Calculated properties

an optimally tuned hybrid with spin-orbit coupling run on CuAlTe2 (space group I-42d) finished: computed E_gap = 2.15 eV; vs measured: band gap 2.06 eV (approximate)
r²SCAN run on (113) SmCuSb2 surface (space group P4/nmm) finished: surface formation energy = 0.83 J/m²
HSE run on Ba3NiO4 (space group R-3) finished: E_f = -2.28 eV per atom
r2SCAN, with independent particles run on PdCrO2 (space group R-3m) finished: extinction coefficient k of the film at 193 nm = 1.35, refractive index n of the film at 193 nm = 1.75, thickness for OD 3 at 193 nm = 79 nm
r²SCAN run on LiNbO3-type FeInO3, temperature: 300 finished: Γ_4ph/Γ_total of heat-carrying phonons at 300 K (r2SCAN, BTE) = 5.2 %, κ-weighted median phonon MFP (r2SCAN, BTE, 300 K) = 84.2 nm
r²SCAN run on (331) Heusler Co2MnSb surface finished: surface formation energy = 1.83 J/m²
HSE run on In2AlP3 (space group I-4m2) finished: computed min. direct gap = 2.16 eV
DFT-LDA run on HfCrSi (space group Pnma) finished: bulk elastic modulus = 199 GPa
r²SCAN run on Mg2Si2As3P (space group C2) finished: cell volume per atom = 22.7 Å3/atom
HSE run on Zn3BeS4 (space group R3m) finished: computed E_gap = 3.75 eV
HSE run on CaV3O5 (space group Cmcm) finished: computed E_gap = 0.71 eV
Boltzmann equation in r2SCAN run on Cu3In2GaSe6 (space group C2) finished: maximum-to-minimum directional phonon thermal conductivity ratio at 300 K from the r²SCAN functional = 1.07, lattice thermal conductivity along the least conductive direction at 300 K (r2SCAN) = 5.38 W m-1 K-1, mean fractional phonon linewidth ⟨Γ/ω⟩ at T = 300 K from r²SCAN = 2.8 %, r2SCAN BTE lattice thermal conductivity at 300 K, averaged over x, y and z = 5.59 W m-1 K-1